DFT results

rock-salt MgO(100)/cubic RbAu(110) junction / r²SCAN+rVV10 / work of separation: 0.422 J/m² / shortest distance across: 2.94 Å / interface dipole: 0.341 eV
tetragonal SnO(001)/orthorhombic SiSe₂(010) junction / r²SCAN+rVV10 / work of separation: 0.161 J/m² / shortest distance across: 3.90 Å / interface dipole: 0.0371 eV
trigonal Ti₆O(0001)/hexagonal MoS₂(0001) junction / r²SCAN+rVV10 (remark: this method failed a lab check: work of separation) / work of separation: 2.12 J/m²
β-Ta₂N(0001)/trigonal BaMg₂Sb₂(0001) junction / r²SCAN+rVV10 (remark: this method failed a lab check: work of separation) / work of separation: 2.11 J/m²
trigonal Sb₂Te(0001)/monoclinic CoGe(100) junction / r²SCAN+rVV10 / work of separation: 1.23 J/m² / shortest distance across: 2.43 Å / contact potential: -0.630 eV
film of Ni(111) on corundum-structured Ga₂O₃(112̄0) / r²SCAN+rVV10 (remark: this method failed a lab check: a work of adhesion's change between two substrates) / work of separation: 1.55 J/m² / work of adhesion (at most twice the metal's surface energy): 1.55 J/m² / contact angle: 112 degrees
F-43m InSb(110) on P63/mmc BN(0001) / r²SCAN+rVV10 / work of separation: 0.211 J/m² / shortest distance across: 3.60 Å / interface dipole: 0.207 eV
hexagonal Ru(101̄0)/cubic NbO(100) junction / r²SCAN+rVV10 / work of separation: 5.37 J/m² / shortest distance across: 2.38 Å / contact potential: 1.39 eV
Fdd2 PtF4(100) on P-3m1 SnS2(0001) / r²SCAN+rVV10 / work of separation: 0.264 J/m² / shortest distance across: 2.78 Å / interface dipole: 2.50 eV
film of Mo(110) on HfN(110) / r²SCAN+rVV10 / work of separation: 4.16 J/m² / work of adhesion (at most twice the metal's surface energy): 4.16 J/m² / contact angle: 76.5 degrees / spacing: 2.22 Å
tetragonal Cr₅B₃(112)/orthorhombic CuTe(001) junction / r²SCAN+rVV10 / work of separation: 2.35 J/m² / shortest distance across: 2.41 Å / contact potential: 0.214 eV
hexagonal TaB₂(101̄1)/cubic CoSi₂(110) junction / r²SCAN+rVV10 / work of separation: 3.13 J/m² / shortest distance across: 2.05 Å / contact potential: -0.491 eV
trigonal Hf₂N₂S(011̄1)/monoclinic Te₂O₅(001) junction / r²SCAN+rVV10 / work of separation: 0.803 J/m² / shortest distance across: 2.08 Å / interface dipole: 0.354 eV
Pnnm FeP2(010) on Fd-3m Si(110), fit 3 / r²SCAN+rVV10 / work of separation: 2.17 J/m² / shortest distance across: 2.24 Å / interface dipole: 0.356 eV
cubic TaC(100)/rhombohedral InGaZnO₄(112̄0) junction / r²SCAN+rVV10 (remark: this method failed a lab check: work of separation) / work of separation: 1.81 J/m²
R-3m CsICl2(10-11) on I-42d CuInSe2(101), fit 2 / r²SCAN+rVV10 / work of separation: 0.612 J/m² / shortest distance across: 2.17 Å / interface dipole: 1.30 eV